First-principles data

NaNb3N4 in P-3m1, (01-11) surface | r²SCAN | electron work function 3.14 eV
monoclinic Rh2SiSb in P21/m | GGA-PBEsol | bulk modulus K 176 GPa